With hybrid DFT (HSE06), we obtain for W at the Si position (W_Si) in zinc blende SiGe (an ordered alloy, charge 0, spin 1, about Td symmetry, nucleus: W with 4 Ge at 2.48 to 2.49 Å, part of the defect and with the most spin) (remark: transition-metal guests' couplings missed their lab check; much of the isotropic part may be the PAW potential's error; the PAW potential made test molecules' isotropic parts too large; the orbital term is left out, and may be large; the isotropic part lacks core polarization; in a test radical the isotropic part was over 25% off the all-electron value) an isotropic component of the ¹⁸³W hyperfine interaction of -44.7 MHz.

With DD-PBE0 on HSE06 geometries, we obtain for the Ba-W pair (Ba_Hf–W_Hf) in monoclinic hafnium oxide [#14] (charge -1, spin 1/2, about C1 symmetry, nucleus: W with 6 O at 1.76 to 2.11 Å, part of the defect and with the most spin) (remark: transition-metal guests' couplings missed their lab check; much of the isotropic part may be the PAW potential's error; the PAW potential made test molecules' isotropic parts too large; the orbital term is left out, and may be large; the isotropic part lacks core polarization) an isotropic component of the ¹⁸³W hyperfine interaction of -201 MHz.

Calculations on W at the Ga position (W_Ga) in gallium arsenide (charge +1, spin 1, about Td symmetry, nucleus: W with 4 As at 2.46 Å, part of the defect and with the most spin) with hybrid DFT (HSE06) (remark: transition-metal guests' couplings missed their lab check; much of the isotropic part may be the PAW potential's error; the PAW potential made test molecules' isotropic parts too large; the orbital term is left out, and may be large; the isotropic part lacks core polarization; in a test radical the isotropic part was over 25% off the all-electron value) yield an isotropic component of the ¹⁸³W hyperfine interaction of -50.2 MHz.